## dissociation step CO(a) → C(a) + O(a) on Mo(110) with a pre-existing adlayer of 10.7 F atoms per nm², 1.12 nm² surface supercell
optB88-vdW//rev-vdW-DF2 results
remark: the same calculation in rev-vdW-DF2 missed its lab check on clean surfaces' barriers; the layer rearranges into a higher form than its reference, and a lower one may exist; the layer has a lower arrangement that the search missed
activation barrier from the adsorbed reactant: 1.25 eV

## elementary step Rh(cyclo[CCHCHCHCH])(C2H4)2(ads) → Rh(C2H4)2(ads) + cyclo[CCHCHCHCH](ads) on the Rh(100) surface
rev-vdW-DF2 results
remark: this method missed its lab check; an adsorbate's ring lies on the surface, and has nearly left its metal; the saddle has no imaginary mode on a rigid slab
activation barrier from the adsorbed reactant: 0.56 eV

## the reaction Ru(dmbd)(CO)3* → Ru(CO)3* + dmbd* on Ru(10-15) precovered with 11.8 H per nm², 1.69 nm² cell, dmbd: 2,3-dimethylbutadiene
optB88-vdW//rev-vdW-DF2 results
remark: the same calculation in rev-vdW-DF2 missed its lab check on clean surfaces' barriers; an adsorbed state may be short-lived; it may split as it lands; DFT didn't follow the whole path
activation barrier from the adsorbed reactant: 0.73 eV

## reaction Al(iPr-amd)Cl2* → AlCl2* + iPr-amd* on Al/Cu-terminated θ-CuAl2(101), iPr-amd: N,N'-diisopropylacetamidinate
optB88-vdW//rev-vdW-DF2 results
remark: the same calculation in rev-vdW-DF2 missed its lab check
activation barrier from the adsorbed reactant: 1.04 eV
energy of the transition state relative to the gas-phase reactant: -0.20 eV

## Ir(cyclo[CCH2CH2CHCHCH2CH2CH])(EtCp)* ⟶ Ir(EtCp)* + cyclo[CCH2CH2CHCHCH2CH2CH]* over iridium(211)
rev-vdW-DF2 results
remark: this method missed its lab check; an adsorbate's ring lies on the surface, and has nearly left its metal; the saddle has no imaginary mode on a rigid slab
activation barrier from the adsorbed reactant: 0.21 eV

## N(CH3)2 transfer from adsorbed Al(N(CH3)2)3 to the Al/Ru-terminated RuAl(110) surface to leave adsorbed Al(N(CH3)2)2
optB88-vdW//rev-vdW-DF2 results
remark: the same calculation in rev-vdW-DF2 missed its lab check
activation barrier from the adsorbed reactant: 0.57 eV
energy of the transition state relative to the gas-phase reactant: -2.36 eV

## elementary step Hf(NH)F3* → Hf(NH)F2* + F* at the Hf/N-terminated (100) surface of HfN
optB88-vdW//rev-vdW-DF2 results
remark: the same calculation in rev-vdW-DF2 missed its lab check
activation barrier from the adsorbed reactant: 1.34 eV